Computed values

Y2ScInAlN5 (Imm2) by r²SCAN → average distance d_avg from Y to the 6 nearest atoms 2.361 Å
yttrium scandium aluminum nitride Y2ScAl3N6 (C2/m) by GGA-PBE → average distance d_avg from Y to the 6 nearest atoms 2.342 Å
Sc2YAlSi4O14 (C2) by r²SCAN → average distance d_avg from Y to the 6 nearest atoms 2.226 Å, average distance d_avg from Al to the 6 nearest atoms 1.968 Å
YInAl6O12 (P1) by GGA-PBE → average distance d_avg from Y to the 6 nearest atoms 2.225 Å